{"compound": "a-HfO2 on a-InGaZnO4", "system": "Ga vacancy with added 2 H (charge -1; 4.0 Å into the amorphous InGaZnO4 from the interface; nearest its centre are In at 0.4 Å, O at 2.0 Å and O at 2.1 Å) in a stack", "method": "PBEsol on HSE06 geometries", "remark": "atoms' shifts narrowly missed their lab check; one small model of the interface; includes a wider rearrangement of the stack; the passivant doesn't stay bonded at the defect", "initial-state contribution to the defect-induced In 3d binding-energy shift of an atom 4.6 Å from the defect's center [eV]": -0.05, "initial-state contribution to the defect-induced O 1s binding-energy shift of an atom 4.7 Å from the defect's center [eV]": 0.78, "initial-state contribution to the defect-induced In 3d binding-energy shift of an atom 4.7 Å from the defect's center [eV]": 0.23, "initial-state contribution to the defect-induced Zn 2p binding-energy shift of an atom 5.0 Å from the defect's center [eV]": 0.46, "initial-state contribution to the defect-induced Ga 2p binding-energy shift of an atom 5.1 Å from the defect's center [eV]": -0.14, "defect-induced ΔE_B(O 1s) (initial state, one atom 5.4 Å from the defect center, lower of 2 distinct values there) [eV]": -0.20}
{"compound": "a-HfO2 on a-InGa3Zn2O8", "system": "O vacancy with added 2 F (charge 0; 0.3 Å into the amorphous HfO2 from the interface; nearest its centre are F at 0.9 Å, F at 1.6 Å and In at 2.3 Å) in a stack", "method": "PBEsol on HSE06 geometries", "remark": "atoms' shifts narrowly missed their lab check; one small model of the interface", "initial-state contribution to the defect-induced In 3d binding-energy shift of an atom 2.3 Å from the defect's center [eV]": 0.13, "initial-state contribution to the defect-induced Hf 4f binding-energy shift of an atom 2.5 Å from the defect's center [eV]": 0.25, "initial-state contribution to the defect-induced Zn 2p binding-energy shift of an atom 2.7 Å from the defect's center [eV]": 0.07, "initial-state contribution to the defect-induced O 1s binding-energy shift of an atom 2.7 Å from the defect's center [eV]": -0.08, "defect-induced ΔE_B(O 1s) (initial state, one atom 2.8 Å from the defect center, lower of 2 distinct values there) [eV]": 0.02, "initial-state contribution to the defect-induced O 1s binding-energy shift ΔE_B of an individual atom 2.8 Å from the defect center (algebraically higher of 2 distinct shifts at that distance) [eV]": 0.24}
{"compound": "a-Al2O3 on a-InGaZn4O7", "system": "interstitial O (charge -2; 0.6 Å into the amorphous Al2O3 from the interface; nearest its centre are O at 0.0 Å, Al at 1.8 Å and Al at 1.9 Å) in a stack", "method": "PBEsol on HSE06 geometries", "remark": "atoms' shifts narrowly missed their lab check; one small model of the interface; includes a wider rearrangement of the stack", "initial-state contribution to the defect-induced In 3d binding-energy shift of an atom 2.9 Å from the defect's center [eV]": -0.57, "defect-induced ΔE_B(O 1s) (initial state, one atom 3.0 Å from the defect center, lower of 2 distinct values there) [eV]": -0.86, "initial-state contribution to the defect-induced O 1s binding-energy shift ΔE_B of an individual atom 3.0 Å from the defect center (algebraically higher of 2 distinct shifts at that distance) [eV]": -0.54, "initial-state contribution to the defect-induced Zn 2p binding-energy shift of an atom 3.1 Å from the defect's center [eV]": -0.41}